DFT results

the RPA on formation and cohesion (on r2SCAN's orbitals) run on SrMnO2 [P2/c, no. 13] (remark: from α-Mn) finished: RPA formation energy = -2.403 eV per atom
r²SCAN run on sillenite Bi12ZrO20 (111) surface finished: specific surface energy = 0.53 J m-2
r²SCAN run on Li2CeAs2 [P-3m1, no. 164] finished: net magnetic moment μ = 0.00 μB/atom
r²SCAN run on Mg2HgZnS4 [I-42m, no. 121] finished: D_calc = 4.07 g cm⁻³, formation energy with respect to competing phases = 29 meV atom⁻¹, cohesive energy = 3.26 eV per atom
r²SCAN run on Sc3Ni3Al [Cmcm] finished: modulus of rigidity = 40 GPa, Young's modulus (Y) = 107 GPa
r2SCAN+rVV10 run on SbAsTe3 [C2/m] finished: V/N = 31.4 A^3/atom
r2SCAN+rVV10 run on Mo2Te3Se (0001) surface [P3m1, no. 156] finished: specific surface energy = 0.20 J m-2
r2SCAN+rVV10 run on Hg3CdS4 (110) surface [I-42m, no. 121] finished: specific surface energy = 0.42 J m-2
r²SCAN run on ZrInSn (001) surface [I4_1/amd, no. 141] finished: specific surface energy = 0.85 J m-2
r²SCAN run on KInSe2 (301) surface [I4/mcm, no. 140] finished: specific surface energy = 0.32 J m-2
r²SCAN run on Cr6O11 (01-1) surface [P-1, no. 2] finished: specific surface energy = 1.45 J m-2
r²SCAN run on ZrTiSb [I4/mmm, no. 139] finished: maximum local magnetic moment = 0.55 μB, magnetisation μ0M = 0.00 T, Fermi-level spin polarization magnitude = 0.00 %, energy by which FM order is favored over the best competing order = -10 meV per magnetic atom
r²SCAN run on La3Ni2In7 [Cmmm, no. 65] finished: D_calc = 7.43 g cm⁻³, formation energy with respect to competing phases = 21 meV atom⁻¹, cohesive energy = 3.70 eV per atom, density of states at the Fermi level = 0.57 per eV per atom
r²SCAN run on YTa3N6 [Ia-3, no. 206] finished: formation energy = -1.39 eV per atom
HSE run on double perovskite Ba2NiMoO6 [Fm-3m] finished: calculated minimum direct band gap = 3.74 eV
r²SCAN run on LiBaSb [P6_3/mmc, no. 194] finished: net magnetic moment μ = 0.00 μB/atom
r²SCAN run on Fe3Al2Sn4 [Cmcm] finished: V/N = 17.8 A^3/atom
r²SCAN run on Hg3BeS4 [I-42m, no. 121] (remark: the crystal is unstable) finished: energy to release solid elemental sulfur = 0.35 eV per S atom
r²SCAN run on calcium tetraboride [P4/mbm, no. 127] finished: modulus of rigidity = 122 GPa, Young's modulus (Y) = 287 GPa
r²SCAN run on Ti4Ta2Ge5 [Ibam, no. 72] finished: formation energy = -0.58 eV per atom
r²SCAN run on CuBe2GaS4 [I-42m, no. 121] finished: V/N = 16.4 A^3/atom
r²SCAN run on Mn3Fe5 (010) surface [Cmmm, no. 65] finished: specific surface energy = 2.25 J m-2
r²SCAN run on C6H2N2TeBr2 [P21/c] finished: formation energy = 0.22 eV per atom
r²SCAN run on Y2NiSn6 [Amm2, no. 38] finished: D_calc = 7.09 g cm⁻³, formation energy with respect to competing phases = 15 meV atom⁻¹, cohesive energy = 4.08 eV per atom, density of states at the Fermi level = 0.24 per eV per atom